Within HSE06, Sc incorporated on the Ga sublattice complexed with a N interstitial in GaN (charge +2, spin 1/2, about Cs symmetry, nucleus: N with 3 Ga at 1.92 to 1.96 Å and 1 Sc at 2.03 Å, 2.8 Å from the atom with the most spin, mean of 2 alike) is found to have a principal ¹⁴N hyperfine value (smallest in size) of 1.50 MHz, a principal ¹⁴N hyperfine value (middle in size) of 1.53 MHz, a principal ¹⁴N hyperfine value (largest in size) of 4.64 MHz and a core-polarization part of the isotropic ¹⁴N hyperfine coupling of -0.87 MHz.
S incorporated on the N sublattice complexed with Ti incorporated on the Al sublattice in AlN (charge +1, spin 1/2, about Cs symmetry, nucleus: N with 3 Al at 1.88 to 1.91 Å and 1 Ti at 1.91 Å, 1.91 Å from the atom with the most spin) was studied in HSE06, where its principal ¹⁴N hyperfine value (smallest in size) equals -2.41 MHz, its principal ¹⁴N hyperfine value (middle in size) equals -3.08 MHz, its principal ¹⁴N hyperfine value (largest in size) equals -3.31 MHz and its core-polarization part of the isotropic ¹⁴N hyperfine coupling equals 1.33 MHz.